With BLYP, we obtain for ordered Na0.75Li0.25Cl (Pm-3m, No. 221) an average electronic part of the relative permittivity of 2.569, a mean long-wavelength refractive index of 1.603 and a signed birefringence (n_ε − n_ω) of 0.000. Calculations on HfSnSi2O8 (I-4m2, No. 119) with PBE yield an average electronic part of the relative permittivity of 3.982, a mean long-wavelength refractive index of 1.995 and a signed birefringence (n_ε − n_ω) of 0.037. Calculations on InGa3Al2P6 (C2, No. 5) with r²SCAN+D3(BJ)-ATM yield an average electronic part of the relative permittivity of 8.725 and a mean long-wavelength refractive index of 2.954. With PBE, we obtain for TiSiN2O (Cc, No. 9) an average electronic part of the relative permittivity of 4.816 and a mean long-wavelength refractive index of 2.195.